AuBa2N (R3m), (11-20)-oriented surface, 7.9 Å thin film; DFT-PBEsol; ionization energy: 2.62 eV
Zn2Hg3Se2Te3 (Cm), (010)-oriented surface, 4.3 Å thin film; DFT-r2SCAN; ionization energy: 5.52 eV